1. am-Al2O3 with a surface F concentration of 7.2 at./nm², F atom (bonded to C; one of 6 alike) of intact adsorbed hexafluoroacetylacetone (enol), coverage 0.90 per nm²: r²SCAN on r²SCAN+rVV10 geometries (remark: one small patch, and a learned potential made the glass; the surface is metastable, as it has a lower form) Bader charge of F (ground state) -0.66 e, Bader charge of F (with the core hole, counting its charge) 0.08 e, adsorbate's gain of Bader electrons with the core hole (which overstates the charge transfer) 0.08, range of the initial-state F 1s shifts over the like atoms (highest less lowest) 0.21 eV
2. CH3CHCH2 adsorbed on Pt(111): rev-vdW-DF2 shortest bond from adsorbate C to surface Pt 2.11 Å, longest C-H bond length within the adsorbate 1.11 Å, longest C-C bond length within the adsorbate 1.51 Å
3. reaction of HfI4 with SiHCl3 to form Hf(SiCl3)I3 and HI in the gas phase: ωB97X-D3(BJ) activation entropy at 298 K and 1 bar (from separated reactants, singlet path) -162.7 J/(mol K), zero-point contribution to the activation enthalpy (from separated reactants, singlet path) -7.2 kJ/mol
4. β phase of the clean GaAs(001)-c(4×4) surface, neutral N atom on As's site, 1.28 nm² cell: ωB97M-V//r²SCAN+rVV10 (remark: r2SCAN+rVV10 missed its lab check) segregation energy from the eighth atomic layer to the top atomic layer (negative if favourable) 0.99 eV, segregation energy from the eighth atomic layer to the second atomic layer (a threefold site next to one anion) (negative if favourable) -0.13 eV, segregation energy from the eighth atomic layer to the fourth atomic layer (negative if favourable) -0.74 eV, segregation energy from the eighth atomic layer to the sixth atomic layer (negative if favourable) 0.03 eV
5. surface Al(CH3)3 splitting into Al(CH3)2 and CH3, all adsorbed, on Al/Sc-terminated Al3Sc(111) precovered with 4.3 N(CH3)2 per nm², 1.16 nm² cell: RPBE//rev-vdW-DF2 (remark: this method puts whole depositions too far uphill; the surface itself rearranges) reaction energy (each species adsorbed separately) 0.17 eV
6. amorphous ternary oxide containing indium and zinc in a mole ratio of 2 to 1, O atom (bonded to 4 In at 2.07 to 2.52 Å), defect-free, quenched sample 5: DFT (r2SCAN) (remark: such values missed their lab check; a learned potential made the glass; the sign means little, as η is near 1) quadrupole coupling C_Q of ¹⁷O -3.60 MHz, field-gradient asymmetry η 0.96
7. InMe3 adsorbed on bare Au(111), coverage 0.86 per nm², intact: r²SCAN+rVV10 (remark: the real surface's reconstruction is left out; at best metastable, as a reacted form is lower in r2SCAN+rVV10) net Bader charge on the adsorbate 0.07 e, work function change on adsorption -0.18 eV
8. amorphous SiO2 surface model (OH coverage = 4.1 nm⁻²), band of the symmetric Hf-O stretch of OH bonded to Hf (mixed with the motion of the slab's own bonds; one mode per cell) at the reacting site before the step O-H* + O-Hf(OH)3* → (O)2Hf(OH)2* + H2O (earlier: HfCl4 binds at O-H and loses Cl as HCl, then H2O replaces the grafted group's Cl with OH, releasing HCl (three times)), 1.5 nm² cell: r²SCAN+rVV10 (remark: one small patch, and a learned potential made the glass; less sure, as it couples to atoms that were held) share of the named motion in the band 46 %
9. a-In–Ga–Zn–O with cation ratio In:Ga:Zn = 1:3:6, In atom (bonded to 5 O; 3.78 Å from the defect) at interstitial H (charge -1; as H on metal; nearest metals Ga at 1.6 Å, Ga at 2.0 Å, Ga at 2.9 Å, In at 3.0 Å and Zn at 3.3 Å): DFT (r2SCAN) (remark: not checked against measurements; a learned potential made the glass; usually not the lowest form at this charge; without the cell's charged background, about 0.2 eV higher per unit of positive charge; with the core hole its sign may differ) initial-state In 1s binding-energy shift (relative to its element's mean in the defect-free film) -0.06 eV, initial-state In 1s binding-energy shift (relative to the same atom without the defect) 0.16 eV
10. ordered Hf0.5Zr0.5O2 (space group Pc, no. 7), N–Sr complex (N_O–Sr_Hf), polar orthorhombic phase, Hf and Zr in alternate (001) planes, charge +2, spin 1/2, on the O site with 2 Hf and 1 Zr at a mean 2.11 Å, about C1 symmetry, nucleus: N with 2 O at 1.32 to 1.35 Å, 1 Zr at 2.23 Å, 1 Sr at 2.53 Å and 1 Hf at 2.65 Å, part of the defect and with the most spin: r²SCAN on HSE06 geometries quadrupole coupling eQVzz/h of ¹⁴N 4.89 MHz, net spin on the atom (in its Voronoi cell) 0.549 electrons
11. 5-fold site on the GaF3(01-12) surface, reaction GaH2* + F* → Ga vacancy + GaH2F(g) at a top Ga atom (originally bonded to 5 F), 2.01 nm² cell: RPBE//r²SCAN+rVV10 (remark: not checked against measurements; a state may be metastable) desorption energy of the etch product 1.19 eV
12. wurtzite AlN, B–Li complex (B_Al–Li_Al), charge 0, spin 1, about C1 symmetry, nucleus: Al with 4 N at 1.87 to 1.91 Å, 3.03 Å from the atom with the most spin: DD-PBE0 on HSE06 geometries quadrupole coupling eQVzz/h of ²⁷Al 4.98 MHz, net spin on the atom (in its Voronoi cell) -0.001 electrons
13. Pca2₁ HfO2 with Y on 6.25% and W on 3.12% of the cation sites, stress-free, one quasi-random Hf29Y2WO64 cell, uniform polarization reversal with the polar and spacer layers swapping roles: DFT (r2SCAN) (remark: not checked against measurements; another path to the same state is lower) switching barrier 54.9 meV per formula unit
14. interstitial O atom near the interface of a SiO2 layer on Si(111), 0.5 Å into the Si from interface 2, bonded to 2 Si at charge 0, Fermi level at the VBM of Si, against O2 molecules: DFT (r2SCAN) (remark: one site in one model; not checked against measurements) formation energy (charge 0) -3.35 eV
15. fluorinated monoclinic HfO2(-111), with 18.3 F per nm², recoil ejection of O from the surface, kick 50° from the outward normal at a random open azimuth to the O atom, which has 3 O-Hf bonds to the surface and lies 1.84 Å below the highest atom, 1.31 nm² cell at 0 K: HSE06 on r²SCAN geometries (remark: not checked against measurements) frozen-atom removal energy (to take neutral O far away with every atom frozen) 9.54 eV
16. β-Ga2O3 (C2/m) with Re on 4.17% of the Ga sites (1.6×10²¹ cm⁻³), periodic array of neutral dopants, site beside 6 O, at the undoped r2SCAN lattice, site symmetry m, no spin-orbit coupling: TASK on r²SCAN geometries (remark: not checked against measurements; dopant states pin the Fermi level, so the carrier count is an estimate) shift on doping of the lowest level into which the conduction band edge splits (minority spin) 0.017 eV, spectral weight of the lowest level into which the conduction band edge splits (minority spin) 57 %, shift on doping of the second-lowest level into which the conduction band edge splits (minority spin) 0.204 eV, spectral weight of the second-lowest level into which the conduction band edge splits (minority spin) 41 %